Computed values

Ru (#194), Si_Ru-C_i pair, cell with 96 lattice sites, defect–defect distance 3.37 Å, 3 bridging host atoms, C 6-fold coordinated to Ru | PBEsol on rescaled r2SCAN geometries (remark: not checked against measurements; the interaction reaches far, so further shells and periodic images may matter) | binding energy (positive for attraction) 0.106 eV
Co (#225), Mn_Co-O_i pair, 108 sites, d = 3.98 Å, 1 shared host neighbour, O 6-fold coordinated by Co, parallel magnetic moments | PBEsol on rescaled r2SCAN geometries (remark: not checked against measurements) | binding energy (positive for attraction) -0.023 eV
Ir (#225), O_Ir–S_Ir defect pair, with both O and S off-center,, supercell of 108 sites, O and S 5.41 Å apart on sites 4.72 Å apart, no host atom adjacent to both, 3 Ir around O, 4 Ir around S | DFT (r2SCAN) (remark: this method missed its lab check on indium's pairs in Cu and Ag; may include binding to the vacancies beside the guests) | binding energy (positive for attraction) 0.035 eV
Mo (#229), Cu_Mo-C_i pair, cell with 108 lattice sites, defect–defect distance 3.52 Å, 2 bridging host atoms, C 6-fold coordinated to Mo | DFT (r2SCAN) (remark: not checked against measurements; the interaction reaches far, so further shells and periodic images may matter) | binding energy (positive for attraction) 0.184 eV